Simulation summary

Crystal	Symmetry	System	Method	Calculated E_g [eV]
NiO6P2	C2/m	-	LC-ωPBE	10.9
MoSnW	I4/mmm	-0.5% biaxial strain in the (001) plane	HSE12s	0.0